Simulation summary

1. monoclinic Sc4SiAsS2 in P2/m, tin-on-arsenic substitution, substituted fraction x = 1/4: DFT (PBEsol) (remark: doubtful: the average over energy may be far from the value at the Fermi level itself, and can even change the other way) near-Fermi-level density of states (DOS, window half-width ≈ 0.4 eV) 0.313 states/eV per atom
2. Ca2Ag in I4/mmm, Au substituting for Ag, 1 in 9: HSE06 hybrid DFT near-Fermi-level density of states (DOS, window half-width ≈ 0.4 eV) 0.694 states/eV per atom